Simulation summary

Calculations on Ir1 Na1 Te2 [P6₃/mmc] (+1.5% biaxial strain in the (0001) plane, other dimensions held) with r2SCAN (remark: without LO-TO splitting) yield a highest zone-center phonon of 171 cm⁻¹.

With r2SCAN, we obtain for WCu4 [R-3m] (remark: without LO-TO splitting) a highest zone-center phonon of 250 cm⁻¹.